crystal, system, theory, remark, Arrhenius E_a of the reaction from the adsorbed state at 250 °C [eV], log10 of the rate constant from the adsorbed state in s⁻¹ at 250 °C, log10 of the reactive sticking probability at 250 °C
amorphous SiO2 film surface with an areal OH density of 4.1/nm², "reaction [C4H10O3P]* + Ru(PhEt)(Et-chd) → [C4H10O3P]Ru(PhEt)* + Et-chd (Ru(PhEt)(Et-chd) = (1-ethyl-1,4-cyclohexadiene)(ethylbenzene)ruthenium) at a full inhibitor layer of butylphosphonic acid (bound by BuPO3H2 + OH* → PC4H10O3* + H2O; 3.4 per nm²), less one molecule per cell,, 1.45 nm² surface unit cell, gas-phase pressure of 10 Pa", transition-state theory on optB88-vdW//r²SCAN+rVV10, "not checked against measurements; from a constrained structure, not a true saddle; one patch of a glass that a learned potential made; the constraint may raise the top; the products lie above the transition state; the slab has a lower form; with estimated vibrations", 2.48, -10.9, -19.7